Simulation summary

Within r²SCAN+rVV10, MgLaPd2Al (100) (P4/nmm, tetragonal) (8.5-Å-thick slab) is found to have a density of states within about 0.2 eV of the Fermi level of 0.597 states/eV per atom.

Within r²SCAN+D3(BJ)-ATM, Zr3Zn4In2 (110) (C2/m, monoclinic) (7.9-Å-thick slab) is found to have a density of states within about 0.2 eV of the Fermi level of 0.799 states/eV per atom.

Zn2ZrGe2 (Cmcm, orthorhombic) was studied in HSE06, where its density of states within about 0.2 eV of the Fermi level equals 0.249 states/eV per atom.

Na6CdGe2 (010) (C2/m, monoclinic) (10.4-Å-thick slab) was studied in HSE06, where its density of states within about 0.2 eV of the Fermi level equals 0.196 states/eV per atom.

VPd2Cu (P4/mmm) was studied in PBEsol+SOC, where its density of states within about 0.2 eV of the Fermi level equals 0.898 states/eV per atom.

Within TM, the (110) surface of ScHfIr2 (P4/mmm) (6.6 Å film) is found to have a density of states within about 0.2 eV of the Fermi level of 0.647 states/eV per atom.

La3Bi2Te (001) (Immm, orthorhombic) (13.8-Å-thick slab) was studied in optPBE-vdW, where its density of states within about 0.2 eV of the Fermi level equals 0.596 states/eV per atom.

Within r2SCAN, Ti2Au3 (100) (P4/nmm, tetragonal) (8.4-Å-thick slab) is found to have a density of states within about 0.2 eV of the Fermi level of 0.737 states/eV per atom, a spin polarisation near the Fermi level of 6.05 % and a largest spin moment on one atom of 1.283 μB.

Within PBEsol, ZrCuGe (001) (P4/nmm, tetragonal) (13.3-Å-thick slab) is found to have a density of states within about 0.2 eV of the Fermi level of 0.544 states/eV per atom.

The (100) surface of SrLa4Pt4 (I4/m) (9.5 Å film) was studied in HSE06, where its density of states within about 0.2 eV of the Fermi level equals 0.531 states/eV per atom.

Within r²SCAN+SOC, YScCu (P4/nmm, tetragonal) is found to have a density of states within about 0.2 eV of the Fermi level of 1.171 states/eV per atom.

Within HSEsol, the (11-20) surface of BaIr (R-3m) (8.7 Å film) is found to have a density of states within about 0.2 eV of the Fermi level of 0.331 states/eV per atom, a spin polarisation near the Fermi level of -20.38 % and a largest spin moment on one atom of 0.545 μB.